Relaxed structures from a DFT study of one triplet O2 molecule in silicon-rich hydrogenated amorphous silicon nitride (SiN:H) with 13% H (modelled as Si52N56H16)

They can include metastable forms, forms that only their symmetry keeps from distorting, and reference structures, such as a clean host or a free molecule. Many lattices were held, and may come from another functional. Learned potentials proposed many of the starting structures, and made any amorphous part.

A cell of the film with one added O2 (16 H, 56 N, 2 O and 52 Si atoms, net moment 2 μB), relaxed in r2SCAN+rVV10:
126
Lattice="11.4863 -0.1544 0.0192 -0.1547 11.3908 0.1011 0.0189 0.1016 11.1727" pbc="T T T"
H 4.141 8.037 0.079
N 4.763 5.575 0.238
Si 7.394 6.876 0.191
Si 5.035 3.824 0.451
Si 2.106 3.219 0.564
H 7.688 5.535 0.721
N 8.937 10.443 0.772
Si 0.847 10.031 0.91
N 1.517 1.624 0.953
N -0.061 6.672 1.039
H 4.216 10.358 0.986
Si 4.736 7.13 1.09
Si 9.415 8.877 1.26
N 6.372 7.581 1.426
N 7.893 1.473 1.484
Si 10.421 5.204 1.719
N 11.075 9 1.689
Si 7.981 11.208 1.994
N 4.763 3.431 2.113
N 2.029 3.93 2.095
Si 4.872 10.781 2.243
Si 0.356 7.75 2.328
N 6.539 10.283 2.269
N 1.769 10.641 2.295
H 7.525 3.808 2.415
Si 1.798 0.931 2.598
H 8.229 5.384 2.592
Si 4.835 1.736 2.742
N 8.647 8.415 2.722
Si 6.937 8.639 2.698
N 9.163 5.696 2.845
N 2.001 7.992 2.757
Si 7.769 2.435 2.886
Si 0.513 4.16 2.9
Si 3.501 4.453 2.86
Si 3.393 6.873 2.889
H 8.751 11.194 3.25
N 3.255 1.414 3.538
Si 2.309 9.571 3.522
N 4.056 9.851 3.562
N 6.319 1.877 3.663
Si 9.333 7.165 3.736
N 11.054 7.192 3.792
N 0.531 1.02 3.889
N 9.168 2.322 3.893
Si 10.938 2.286 4.054
N 1.138 4.935 4.346
N 6.416 8.405 4.319
N 4.033 7.242 4.448
Si 4.798 8.79 4.691
H 8.951 2.828 4.758
H 6.652 5.841 4.77
Si 2.641 4.066 4.931
Si 0.41 6.384 4.908
N 1.409 9.871 5.069
Si 0.891 0.051 5.334
Si 3.172 1.822 5.266
Si 6.36 2.087 5.342
N 8.696 7.34 5.347
Si 6.997 7.146 5.397
N 10.982 2.8 5.736
H 6.853 3.454 5.67
N 1.633 7.246 5.697
H 7.334 1.109 5.881
N 4.788 1.721 5.926
Si 3.284 6.688 5.882
N 10.692 5.84 6.091
N 3.18 5.008 6.236
N 2.147 0.843 6.296
Si 1.144 8.698 6.397
N 4.65 9.152 6.386
N 10.977 -0.078 6.455
Si 11.248 4.311 6.669
Si 9.827 7.236 6.67
H 5.088 10.02 6.694
Si 10.794 1.583 6.926
N 10.916 8.572 6.856
N 6.41 7.129 7.06
Si 4.744 7.668 7.313
Si 1.908 5.104 7.431
H 7.76 -0.036 7.631
Si 4.988 1.416 7.62
H 10.387 4.165 7.844
H 8.419 4.305 7.792
Si 10.784 10.035 7.84
Si 2.035 1.285 8.017
N 9.509 1.891 8.046
N 1.928 8.698 8.007
H 4.954 11.362 7.985
N 0.538 2.126 8.082
N 6.469 2.175 8.163
N 7.604 4.728 8.23
N 9.013 7.214 8.224
N 3.572 2.062 8.307
Si 7.458 6.458 8.305
Si 7.933 1.225 8.363
Si 2.333 7.071 8.6
N 2.151 4.217 8.877
N 4.959 4.524 8.917
N 4.085 7.231 8.907
Si 6.455 3.704 8.988
Si 1.265 9.896 9.111
Si 3.607 3.485 9.236
O 6.33 9.585 9.157
N 9.596 9.926 9.191
Si 10.788 2.233 9.263
N 1.903 0.158 9.387
Si 9.651 8.139 9.605
Si 5.041 6.08 9.75
N 6.656 6.73 9.8
N 1.261 6.433 9.887
N 10.996 3.746 10.034
N 8.111 0.959 10.053
Si 1.089 4.677 10.141
H 8.997 5.263 10.247
O 5.914 9.948 10.254
N 10.811 0.931 10.381
Si 9.296 11.225 10.417
Si 0.244 7.573 10.638
N 1.186 9.082 10.688
N 6.508 3.323 10.753
Si 0.933 0.643 10.858
N 3.654 3.189 10.923
Si 9.59 4.145 11.014
Si 7.913 2.339 11.131
N 8.809 7.959 11.12

A cell of the film with one added O2 (16 H, 56 N, 2 O and 52 Si atoms, net moment 2 μB), relaxed in r2SCAN+rVV10:
126
Lattice="11.4863 -0.1544 0.0192 -0.1547 11.3908 0.1011 0.0189 0.1016 11.1727" pbc="T T T"
H 4.137 8.043 0.085
N 4.77 5.579 0.236
Si 7.396 6.878 0.176
Si 5.044 3.83 0.463
Si 2.115 3.205 0.572
H 7.681 5.533 0.704
N 8.936 10.415 0.747
Si 0.859 10.018 0.917
N 1.534 1.607 0.955
N -0.055 6.665 1.038
H 4.257 10.412 0.981
Si 4.739 7.132 1.088
Si 9.426 8.86 1.253
N 6.378 7.583 1.407
N 7.852 1.437 1.488
Si 10.427 5.199 1.714
N 11.083 8.993 1.696
Si 7.997 11.178 1.976
N 4.776 3.439 2.126
N 2.025 3.895 2.114
Si 0.362 7.74 2.329
N 6.558 10.264 2.288
N 1.784 10.632 2.299
Si 4.903 10.785 2.263
H 7.698 3.767 2.404
Si 1.829 0.924 2.606
H 8.232 5.397 2.57
N 8.655 8.398 2.716
Si 6.945 8.614 2.691
Si 4.881 1.744 2.765
N 9.168 5.688 2.838
N 2.007 7.981 2.755
Si 7.82 2.392 2.907
Si 0.503 4.149 2.905
Si 3.497 4.442 2.867
Si 3.394 6.856 2.884
H 8.811 11.139 3.191
N 3.293 1.403 3.547
Si 2.322 9.559 3.521
N 4.071 9.831 3.554
N 6.351 1.951 3.719
Si 9.341 7.152 3.733
N 11.061 7.176 3.792
N 0.582 1.025 3.907
N 9.205 2.126 3.896
Si 10.946 2.269 4.071
N 6.408 8.346 4.294
N 1.135 4.913 4.352
N 4.028 7.217 4.446
Si 4.803 8.759 4.68
H 8.856 1.933 4.84
H 6.681 5.809 4.761
Si 2.64 4.045 4.937
Si 0.412 6.367 4.911
N 1.427 9.859 5.07
Si 0.924 0.044 5.342
Si 3.193 1.802 5.279
Si 6.224 2.484 5.334
N 8.702 7.326 5.342
Si 7.004 7.114 5.385
O 7.174 10.884 5.393
H 6.157 3.952 5.505
O 8.274 10.354 5.52
N 1.635 7.23 5.697
N 10.999 2.78 5.75
N 4.814 1.711 5.945
Si 3.283 6.666 5.881
H 7.484 2.025 5.963
N 10.695 5.828 6.094
N 3.176 4.988 6.242
N 2.179 0.822 6.315
Si 1.15 8.684 6.393
N 4.649 9.131 6.372
N 11.012 -0.083 6.465
Si 11.244 4.298 6.673
Si 9.832 7.226 6.665
H 5.055 10.014 6.678
N 10.921 8.565 6.845
Si 10.826 1.572 6.946
N 6.413 7.115 7.047
Si 4.744 7.65 7.303
Si 1.907 5.086 7.438
H 7.729 0.014 7.605
Si 5.014 1.403 7.638
H 8.435 4.305 7.82
Si 10.794 10.022 7.837
H 10.386 4.153 7.851
Si 2.059 1.269 8.034
N 1.928 8.684 8.005
H 4.994 11.347 8.016
N 9.531 1.875 8.062
N 0.563 2.112 8.103
N 6.467 2.183 8.205
N 7.605 4.726 8.234
N 9.018 7.206 8.217
N 3.592 2.045 8.328
Si 7.46 6.456 8.298
Si 7.939 1.244 8.373
Si 2.336 7.058 8.597
N 2.161 4.204 8.885
N 4.964 4.525 8.926
N 4.087 7.229 8.9
Si 6.461 3.711 9.011
Si 1.271 9.88 9.114
Si 3.619 3.475 9.247
N 9.592 9.915 9.173
Si 10.807 2.216 9.279
N 1.916 0.137 9.396
Si 9.659 8.129 9.597
Si 5.044 6.085 9.749
N 6.655 6.752 9.786
N 1.269 6.421 9.89
N 11.007 3.73 10.047
N 8.112 0.947 10.056
Si 1.1 4.665 10.15
H 8.993 5.228 10.249
N 10.82 0.91 10.389
Si 9.299 11.21 10.404
Si 0.252 7.563 10.636
N 1.191 9.069 10.692
N 6.52 3.333 10.774
Si 0.945 0.625 10.864
N 3.667 3.188 10.937
Si 9.597 4.122 11.024
Si 7.907 2.321 11.146
N 8.827 7.938 11.114

A cell of the film with one added O2 (16 H, 56 N, 2 O and 52 Si atoms, net moment 2 μB), relaxed in r2SCAN+rVV10:
126
Lattice="11.2671 -0.0066 -0.0688 -0.0067 11.2445 -0.048 -0.0685 -0.0476 11.0235" pbc="T T T"
H 11.213 4.314 0.211
Si 9.155 6.742 0.161
H 5.367 8.699 0.261
H 9.606 1.245 0.543
Si 2.038 0.139 0.56
H 0.587 0.394 0.573
N 2.83 1.64 0.589
N 4.844 5.902 0.601
Si 2.324 7.409 0.615
Si 3.491 4.777 0.744
N 7.729 5.972 0.753
Si 0.169 8.423 0.8
Si 8.189 1.155 0.928
H 10.227 10.805 1.155
N 7.531 2.687 1.369
N 2.243 5.818 1.371
N 5.088 0.755 1.494
N 10.066 7.548 1.471
N 3.554 8.186 1.726
N 4.093 3.59 1.912
Si 3.81 1.872 2
Si 4.744 6.978 1.964
N 2.334 10.554 2.002
H 0.068 3.842 2.116
N 10.44 10.803 2.156
N 7.769 0.181 2.273
Si 7.278 5.969 2.414
N 6.302 7.406 2.419
Si 0.689 9.972 2.351
Si 6.11 0.27 2.751
Si 3.579 9.559 2.81
Si 7.319 2.958 3.1
N 6.539 4.531 3.059
Si 2.452 5.921 3.09
N 5.402 9.979 3.137
Si 9.018 10.687 3.082
Si 9.429 7.679 3.199
Si 4.842 4.434 3.283
N 4.165 6.007 3.289
N 8.355 9.08 3.337
N 8.621 6.166 3.374
Si 0.426 3.848 3.542
Si 6.613 8.711 3.473
H 0.683 9.267 3.616
N 3.325 1.472 3.703
N 6.146 1.746 3.741
N 2.014 4.423 3.776
H 1.142 11.194 3.935
N 1.653 7.091 4.039
N 8.794 3.162 4.112
N 0.249 2.285 4.23
Si 1.676 1.241 4.4
N 10.82 5.019 4.358
Si 9.113 4.896 4.456
N 9.387 0.326 4.568
Si 4.755 1.997 4.742
N 10.378 7.698 4.671
N 4.469 3.695 4.794
Si 2.333 8.53 4.825
Si 9.942 1.93 4.915
Si 0.287 6.477 4.941
H 5.664 7.301 5.009
N 6.34 8.063 5.009
Si 2.865 4.229 5.28
H 8.601 5.229 5.795
N 1.054 9.428 5.766
Si 9.006 10.531 5.853
Si 10.588 8.844 5.971
N 7.235 10.474 6.042
N 1.812 1.07 6.107
N 3.337 7.806 6.116
N 5.092 1.331 6.342
H 7.645 1.744 6.253
O 6.38 4.92 6.406
Si 6.412 8.984 6.434
N 0.889 6.458 6.546
O 5.494 5.751 6.607
Si 2.654 6.247 6.587
H 10.388 4.497 6.714
Si 6.712 0.742 6.815
N 10.232 1.932 6.784
Si 2.134 2.664 6.769
Si 1.654 10.731 6.754
H 8.035 7.419 6.983
Si 4.155 8.88 7.218
N 3.194 10.317 7.445
Si 10.189 0.269 7.544
Si 4.218 2.269 7.534
N 7.413 8.061 7.478
Si 10.695 3.405 7.631
N 10.327 8.19 7.655
H 7.46 3.417 7.927
N 1.167 3.408 8.016
N 0.472 10.857 8.029
H 5.068 3.348 8.08
Si 0.371 7.088 8.076
N 2.921 5.882 8.281
H 5.759 5.978 8.655
N 1.548 8.194 8.662
N 4.271 8.232 8.836
N 9.154 10.725 8.773
N 3.367 1.477 8.86
Si 7.837 0.598 9.037
Si 1.849 4.705 8.99
Si 3.445 11.028 8.989
Si 8.218 2.928 9.117
N 9.792 3.693 9.101
Si 7.145 7.759 9.117
Si 9.633 9.033 9.13
N 0.422 5.734 9.259
N 6.502 6.17 9.326
Si 2.9 7.343 9.317
Si 0.965 9.691 9.276
N 4.941 10.71 9.743
Si 5.408 9.038 9.869
N 8.628 7.898 9.969
Si 10.429 4.975 10.148
N 2.248 10.461 10.096
Si 3.514 2.421 10.28
N 2.862 4.019 10.279
N 10.944 9.221 10.255
N 5.248 2.309 10.456
N 7.23 0.383 10.665
Si 6.277 5.454 10.846
Si 5.554 0.652 10.872
Si 6.667 3.241 10.905

A cell of the film with one added O2 (16 H, 56 N, 2 O and 52 Si atoms, net moment 2 μB), relaxed in r2SCAN+rVV10:
126
Lattice="11.2671 -0.0066 -0.0688 -0.0067 11.2445 -0.048 -0.0685 -0.0476 11.0235" pbc="T T T"
O 0.172 2.35 0.036
Si 9.133 6.799 0.148
H 11.063 4.443 0.246
H 5.377 8.704 0.259
Si 2.11 0.068 0.597
H 9.586 1.188 0.584
N 2.836 1.606 0.602
N 4.843 5.895 0.586
Si 2.324 7.405 0.619
H 0.656 0.178 0.706
Si 3.489 4.769 0.744
N 7.724 5.988 0.732
Si 0.177 8.438 0.797
Si 8.173 1.138 0.935
H 10.22 10.8 1.174
N 7.528 2.679 1.361
N 2.241 5.812 1.371
N 5.096 0.748 1.501
N 10.061 7.574 1.463
N 3.564 8.171 1.726
N 4.093 3.587 1.919
Si 3.817 1.867 2.012
Si 4.75 6.966 1.954
N 2.402 10.529 2.049
H 0.063 3.876 2.124
N 10.44 10.789 2.173
N 7.76 0.168 2.281
Si 0.715 9.993 2.34
Si 7.284 5.968 2.398
N 6.305 7.4 2.413
Si 6.106 0.261 2.764
Si 3.608 9.522 2.842
N 6.547 4.531 3.046
Si 7.321 2.955 3.091
Si 2.454 5.916 3.089
Si 9.015 10.68 3.091
Si 9.433 7.683 3.196
N 5.409 9.966 3.156
Si 4.851 4.437 3.289
N 4.168 6.004 3.283
N 8.351 9.074 3.348
N 8.63 6.165 3.355
Si 6.616 8.694 3.48
Si 0.421 3.857 3.55
H 0.703 9.264 3.595
N 3.332 1.494 3.719
N 6.145 1.749 3.744
N 2.014 4.422 3.785
H 1.15 11.208 3.919
N 1.653 7.083 4.039
N 8.796 3.157 4.097
N 0.246 2.289 4.226
Si 1.678 1.254 4.402
Si 9.094 4.893 4.449
N 10.806 5.019 4.374
N 9.38 0.33 4.572
N 10.378 7.7 4.67
Si 4.764 2.013 4.755
N 4.497 3.722 4.819
Si 2.344 8.515 4.826
Si 9.939 1.933 4.909
Si 0.284 6.478 4.942
H 5.677 7.26 5.021
N 6.335 8.039 5.012
Si 2.872 4.233 5.286
H 8.499 5.204 5.767
N 1.066 9.421 5.758
Si 9.007 10.535 5.858
Si 10.592 8.85 5.966
N 7.233 10.469 6.047
N 1.805 1.072 6.107
N 3.346 7.79 6.123
H 7.649 1.733 6.243
N 5.094 1.343 6.354
Si 6.408 8.977 6.429
N 0.887 6.463 6.547
Si 2.649 6.241 6.594
H 10.39 4.505 6.658
Si 1.659 10.726 6.744
Si 6.713 0.743 6.819
N 10.227 1.946 6.784
Si 2.125 2.67 6.765
H 8.023 7.397 6.968
Si 4.155 8.874 7.219
N 3.2 10.317 7.435
Si 10.198 0.281 7.539
Si 4.207 2.278 7.541
N 7.402 8.04 7.461
Si 10.678 3.438 7.607
N 10.323 8.199 7.655
H 7.401 3.421 7.907
N 1.152 3.438 7.996
N 0.476 10.843 8.012
H 5.045 3.374 8.077
Si 0.37 7.102 8.071
N 2.925 5.879 8.288
H 5.847 5.909 8.577
N 1.552 8.199 8.656
N 4.266 8.233 8.839
N 9.161 10.748 8.77
N 3.356 1.476 8.862
Si 7.844 0.621 9.036
N 9.732 3.798 9.042
Si 1.841 4.709 8.991
Si 3.448 11.027 8.98
Si 8.191 2.963 9.093
Si 7.134 7.764 9.101
Si 9.632 9.059 9.127
N 0.422 5.754 9.258
N 6.525 6.156 9.299
Si 2.897 7.343 9.32
Si 0.969 9.695 9.271
N 4.942 10.713 9.738
Si 5.405 9.04 9.864
O 0.07 1.679 9.995
N 8.6 7.958 9.972
Si 10.369 5.059 10.103
N 2.263 10.447 10.093
N 10.947 9.229 10.25
Si 3.499 2.408 10.289
N 2.84 4.003 10.288
N 5.236 2.308 10.462
N 7.225 0.389 10.658
Si 6.275 5.451 10.826
Si 5.551 0.652 10.874
Si 6.66 3.238 10.901

A cell of the film with one added O2 (16 H, 56 N, 2 O and 52 Si atoms, net moment 2 μB), relaxed in r2SCAN+rVV10:
126
Lattice="10.9977 -0.0205 -0.093 -0.0211 11.4647 -0.0557 -0.0921 -0.0551 11.6884" pbc="T T T"
N 9.823 7.19 -0.1
N 7.201 10.766 -0.035
Si 2.008 4.704 0.104
N 1.195 1.109 0.301
Si 5.152 3.735 0.32
N 2.971 8.423 0.26
Si 8.831 11.138 0.365
Si 5.829 11.384 0.819
N 8.833 1.362 0.918
Si 7.416 5.647 0.896
Si 7.765 2.758 0.987
Si 8.788 8.191 0.958
Si 4.549 8.562 0.953
H 4.417 2.709 1.1
N 8.643 4.287 1.062
Si 1.528 8.293 1.226
N 0.934 9.936 1.21
N 5.747 5.121 1.291
N 3.013 4.782 1.636
N 9.267 9.803 1.574
N 4.875 10.149 1.618
Si 1.075 1.539 1.965
N 7.983 6.963 1.981
N 0.746 3.292 2.094
Si 10.132 4.112 2.138
Si 4.428 5.753 2.198
N 4.309 7.498 2.332
Si 10.746 10.243 2.344
N 10.843 0.498 2.549
N 6.869 2.61 2.529
Si 9.393 1.328 2.567
N 1.589 7.733 2.848
Si 6.601 0.931 2.869
Si 2.177 3.917 2.929
N 10.258 5.673 2.857
Si 4.248 10.906 3.072
N 9.479 2.929 3.19
N 8.205 0.466 3.401
Si 8.662 6.239 3.414
Si 2.698 1.119 3.586
Si 3.155 8.08 3.572
Si 0.672 6.449 3.681
H -0.043 9.598 3.73
Si 7.897 3.282 3.784
N 7.534 4.952 3.906
N 4.58 5.409 3.875
N 3.045 2.789 4.038
N 1.768 5.173 3.972
N 3.527 9.663 4.025
N 5.497 0.32 4.085
H 6.676 8.279 4.498
Si 6.012 5.111 4.782
Si 3.156 5.653 4.828
N 8.949 7.166 4.872
N 2.273 0.321 5.126
Si 8.432 0.758 5.064
N 2.958 7.296 5.109
N 7.898 2.407 5.285
H 9.844 0.607 5.437
N 5.516 3.606 5.509
Si 3.802 3.198 5.613
Si 10.52 6.593 5.568
Si 7.404 7.583 5.588
Si 3.07 10.325 5.566
N 7.42 11.014 5.704
Si 5.825 0.072 5.799
H 9.491 9.603 5.757
H 10.203 5.183 5.942
H -0.054 10.641 6.027
N 6.44 6.229 6.054
H 0.662 2.147 6.162
N 3.232 4.727 6.203
Si 6.721 2.847 6.447
Si 1.803 1.275 6.512
N 4.535 10.609 6.453
Si 2.21 7.663 6.616
N 2.07 9.362 6.619
Si 8.414 10.039 6.634
N 6.06 1.384 6.933
N 3.239 2.164 6.908
N 0.554 7.176 6.974
N 7.605 8.562 6.983
Si 0.643 10.219 7.226
N 7.084 3.993 7.704
Si 3.915 5.315 7.66
Si 6.238 5.543 7.663
N 1.416 0.204 7.834
N 3.237 6.921 7.802
O 10.571 3.966 8.043
N 8.86 11.036 7.989
H 8.214 0.324 8.21
H 7.985 3.963 8.178
Si 4.572 10.495 8.23
N 10.67 9.303 8.311
Si 6.897 8.328 8.501
Si 5.608 1.121 8.578
Si 3.656 2.446 8.606
O 0.505 4.645 8.593
Si -0.004 7.627 8.579
H 9.749 6.838 8.717
N 5.227 8.904 8.668
N 3.509 4.129 8.87
N 6.808 6.654 8.937
Si 3.981 7.748 9.118
Si 2.477 11.406 9.12
Si 9.396 10.056 9.288
H 6.797 1.266 9.46
N 2.663 1.601 9.749
N 7.951 9.064 9.655
N 0.993 7.504 10.004
H 0.18 2.494 10.053
N 4.487 6.353 10.132
Si 2.302 8.663 10.338
N 1.759 10.335 10.268
Si 3.728 4.832 10.431
H 6.743 2.85 10.48
Si 6.13 6.589 10.632
H 9.204 7.016 10.719
Si 1.446 2.323 10.818
N 9.944 10.779 10.785
Si 7.206 9.055 11.238
N 6.502 2.882 11.464
Si 0.417 6.752 11.515
N 5.745 8.167 11.467
Si 0.649 10.887 11.47
H 4.89 0.568 11.583

A cell of the film with one added O2 (16 H, 56 N, 2 O and 52 Si atoms, net moment 2 μB), relaxed in r2SCAN+rVV10:
126
Lattice="10.9977 -0.0205 -0.093 -0.0211 11.4647 -0.0557 -0.0921 -0.0551 11.6884" pbc="T T T"
N 9.81 7.176 -0.106
N 7.187 10.752 -0.041
Si 1.993 4.689 0.099
N 1.182 1.095 0.296
Si 5.138 3.721 0.313
N 2.958 8.41 0.254
Si 8.817 11.124 0.359
Si 5.816 11.37 0.814
N 8.82 1.348 0.913
Si 7.403 5.633 0.89
Si 4.536 8.548 0.947
Si 7.751 2.745 0.982
Si 8.774 8.177 0.952
H 4.404 2.695 1.094
N 8.629 4.273 1.056
Si 1.514 8.279 1.22
N 0.92 9.922 1.205
N 5.734 5.107 1.284
N 2.999 4.767 1.63
N 9.253 9.789 1.568
N 4.862 10.134 1.613
Si 1.061 1.525 1.96
N 7.969 6.949 1.974
N 0.732 3.277 2.088
Si 10.119 4.098 2.132
Si 4.415 5.739 2.192
N 4.296 7.484 2.326
Si 10.732 10.229 2.339
N 10.83 0.484 2.544
N 6.856 2.597 2.524
Si 9.38 1.315 2.562
N 1.576 7.719 2.842
Si 6.587 0.918 2.865
Si 2.163 3.903 2.923
N 10.244 5.66 2.85
Si 4.236 10.891 3.067
N 9.466 2.916 3.184
N 8.191 0.453 3.396
Si 8.648 6.226 3.408
Si 2.685 1.104 3.58
Si 3.142 8.066 3.566
H 10.94 9.562 3.631
Si 0.659 6.436 3.675
Si 7.884 3.269 3.779
N 7.52 4.939 3.9
N 4.567 5.394 3.869
N 3.032 2.774 4.033
N 1.755 5.159 3.966
N 3.515 9.648 4.02
N 5.484 0.306 4.08
H 6.661 8.265 4.493
Si 5.999 5.097 4.776
Si 3.142 5.639 4.822
N 8.936 7.154 4.865
N 2.26 0.306 5.12
Si 8.42 0.746 5.06
N 2.945 7.281 5.103
N 7.886 2.395 5.281
H 9.831 0.594 5.432
N 5.503 3.592 5.504
Si 3.789 3.184 5.607
Si 10.506 6.579 5.56
Si 7.391 7.569 5.582
Si 3.057 10.31 5.561
H 9.477 9.589 5.749
N 7.407 11.002 5.7
Si 5.812 0.059 5.795
H 10.187 5.169 5.927
N 6.427 6.216 6.049
H -0.068 10.625 6.021
H 0.649 2.132 6.155
N 3.219 4.712 6.197
Si 6.709 2.834 6.443
N 4.522 10.595 6.448
Si 1.789 1.26 6.506
Si 2.196 7.648 6.609
N 2.056 9.347 6.613
Si 8.401 10.025 6.629
N 6.047 1.371 6.928
N 3.225 2.149 6.902
N 0.542 7.157 6.968
N 7.59 8.55 6.977
Si 0.629 10.203 7.22
N 7.066 3.98 7.701
Si 3.9 5.301 7.654
Si 6.223 5.531 7.657
N 1.403 0.188 7.828
N 3.223 6.906 7.796
O 10.452 3.899 7.997
N 8.851 11.023 7.983
H 8.212 0.316 8.202
H 7.966 3.95 8.178
Si 4.558 10.481 8.225
N 10.656 9.286 8.305
O 0.426 4.54 8.516
Si 6.883 8.315 8.495
Si 5.595 1.108 8.573
Si 3.642 2.432 8.601
Si -0.016 7.61 8.573
H 9.74 6.816 8.713
N 5.213 8.89 8.662
N 3.491 4.116 8.863
N 6.794 6.641 8.931
Si 3.967 7.734 9.112
Si 2.463 11.392 9.114
Si 9.384 10.041 9.282
H 6.784 1.253 9.454
N 7.937 9.051 9.649
N 2.648 1.587 9.743
N 0.98 7.487 9.998
H 0.164 2.477 10.052
N 4.473 6.339 10.126
Si 2.288 8.649 10.332
N 1.745 10.32 10.262
Si 3.713 4.818 10.424
H 6.731 2.837 10.475
Si 6.116 6.576 10.626
H 9.189 7.001 10.714
Si 1.432 2.309 10.813
N 9.931 10.764 10.779
Si 7.192 9.042 11.232
N 6.489 2.868 11.459
Si 0.404 6.737 11.51
N 5.731 8.154 11.461
Si 0.636 10.873 11.465
H 4.876 0.554 11.578

A cell of the film with one added O2 (16 H, 56 N, 2 O and 52 Si atoms, net moment 2 μB), relaxed in r2SCAN+rVV10:
126
Lattice="10.9977 -0.0205 -0.093 -0.0211 11.4647 -0.0557 -0.0921 -0.0551 11.6884" pbc="T T T"
N 9.812 7.183 -0.092
N 7.195 10.762 -0.035
Si 2.014 4.688 0.123
N 1.184 1.11 0.29
Si 5.15 3.735 0.32
N 2.96 8.408 0.259
Si 8.825 11.136 0.363
Si 5.821 11.379 0.818
N 8.827 1.361 0.914
Si 7.412 5.646 0.901
Si 7.76 2.757 0.986
Si 8.78 8.189 0.963
Si 4.538 8.555 0.952
H 4.414 2.707 1.095
N 8.633 4.286 1.08
Si 1.516 8.285 1.225
N 0.929 9.931 1.208
N 5.74 5.12 1.292
N 3.014 4.772 1.644
N 9.262 9.801 1.573
N 4.863 10.145 1.614
Si 1.07 1.539 1.956
N 7.977 6.961 1.988
N 0.741 3.293 2.089
Si 10.124 4.109 2.143
Si 4.426 5.751 2.204
N 4.298 7.495 2.333
Si 10.741 10.241 2.341
N 10.84 0.497 2.54
N 6.862 2.605 2.526
Si 9.388 1.325 2.563
N 1.574 7.725 2.849
Si 6.595 0.925 2.866
Si 2.172 3.91 2.935
N 10.251 5.667 2.865
Si 4.24 10.9 3.07
N 9.475 2.922 3.192
N 8.2 0.46 3.394
Si 8.657 6.234 3.421
Si 2.691 1.115 3.586
Si 3.142 8.076 3.573
Si 0.663 6.441 3.694
H -0.048 9.6 3.729
Si 7.891 3.276 3.783
N 7.527 4.946 3.908
N 4.576 5.408 3.88
N 3.04 2.784 4.04
N 1.765 5.168 3.974
N 3.515 9.66 4.023
N 5.492 0.311 4.081
H 6.678 8.266 4.5
Si 6.008 5.105 4.785
Si 3.151 5.652 4.831
N 8.948 7.15 4.883
N 2.27 0.322 5.129
Si 8.428 0.751 5.058
N 2.946 7.294 5.11
N 7.891 2.398 5.28
H 9.84 0.602 5.428
N 5.511 3.598 5.505
Si 3.8 3.195 5.614
Si 10.514 6.567 5.589
Si 7.402 7.572 5.595
Si 3.064 10.323 5.566
N 7.418 11.001 5.694
Si 5.824 0.061 5.795
H 9.497 9.597 5.766
H 10.191 5.165 5.994
H -0.057 10.666 6.037
N 6.433 6.222 6.06
H 0.663 2.15 6.179
N 3.229 4.723 6.204
Si 6.716 2.838 6.444
Si 1.807 1.277 6.519
N 4.533 10.6 6.45
Si 2.2 7.662 6.619
N 2.06 9.362 6.617
Si 8.411 10.033 6.634
N 6.063 1.372 6.927
N 3.246 2.16 6.91
N 0.552 7.168 6.985
N 7.601 8.557 6.984
Si 0.643 10.231 7.23
N 7.066 3.982 7.702
Si 3.905 5.312 7.663
Si 6.23 5.534 7.666
N 1.429 0.206 7.843
N 3.235 6.92 7.8
N 8.847 11.036 7.988
H 8.196 0.319 8.208
H 7.951 3.943 8.207
Si 4.575 10.489 8.228
N 10.674 9.321 8.313
Si 6.895 8.322 8.503
Si 5.616 1.118 8.575
Si 3.667 2.442 8.608
Si -0.021 7.641 8.573
H 9.699 6.918 8.687
N 5.225 8.899 8.67
N 3.484 4.126 8.873
N 6.8 6.648 8.939
Si 3.977 7.746 9.117
Si 2.49 11.396 9.124
Si 9.39 10.059 9.286
H 6.805 1.261 9.457
O 10.467 4.782 9.68
N 7.946 9.062 9.657
N 2.702 1.583 9.763
O 9.267 4.477 9.783
H 0.25 2.495 9.97
N 0.978 7.498 10
N 4.481 6.349 10.132
Si 2.292 8.654 10.337
N 1.76 10.328 10.27
Si 3.722 4.832 10.428
H 6.753 2.874 10.477
Si 6.126 6.585 10.633
H 9.185 6.997 10.733
Si 1.469 2.312 10.805
N 9.939 10.777 10.784
Si 7.199 9.051 11.239
N 6.501 2.888 11.459
Si 0.4 6.744 11.503
N 5.737 8.164 11.468
Si 0.644 10.883 11.466
H 4.886 0.567 11.581
